At the HISS level, threefold-coordinated Si with back bonds to one Ge, one O and one Si near the interface of HfO2/SiO2 on Si-strained Si0.75Ge0.25(001) (0.6 Å into the Si0.75Ge0.25 from interface 1, the upper (001) face of Si0.75Ge0.25 against SiO2, total charge 0, reaction: Si• + H2O → Si-OH + H) (remark: one path at one site in one model; the released atom ends up bonded, not free; an end point may not be fully relaxed; the path dips below its start; not checked against measurements) shows an initial-state energy relative to the isolated neutral dangling bond and gas-phase H2O of 0.03 eV. At the r2SCAN+rVV10 level, threefold-coordinated Si with back bonds to one Ge, one O and one Si near the interface of HfO2/SiO2 on Si-strained Si0.5Ge0.5(001) (0.4 Å into the Si0.5Ge0.5 from interface 4, the lower (001) face of Si0.5Ge0.5 against SiO2, total charge 0, reaction: Si• + H2O → Si-OH + H) (remark: one path at one site in one model; the released atom ends up bonded, not free; not checked against measurements) shows an initial-state energy relative to the isolated neutral dangling bond and gas-phase H2O of -1.59 eV and an EFS relative to neutral DB + H2O(g) of -1.80 eV.